As dangling bond (backed by two Ga and one In) with added OH near the interface of Al2O3 on In0.5Ga0.5As(110), 0.6 Å into the In0.5Ga0.5As from interface 1, its upper (110) face against Al2O3 | HSE (remark: one site in one model; a lower structure may be missing; the passivant doesn't stay bonded at the defect; the defect moves or rebonds away from this site; its depth differs with its charge; this method missed its lab check) | trap energy ET − EV for the -1/-2 transition, with respect to the In0.5Ga0.5As valence band: 0.11 eV